Calculated properties

According to r2SCAN+rVV10, bare Rh(100) following sulfur adsorption, 10.5 × 10¹⁴ cm⁻² S added (in-plane supercell area: 1.15 nm2) (remark: a rebuilt layer, which a real surface needn't reach; from a provisional projection; its electronic state is in doubt; r2SCAN+rVV10's magnetism here may be an artefact) has an avg. ICOHP(Rh–Rh) of intact backbonds before modification (lifted surface Rh bound to 4 added S) of -1.44 eV and a bond-averaged ICOHP of the back bonds to Rh left intact by the modification (modified surface, outwardly displaced surface Rh bound to 4 added S) of -0.65 eV.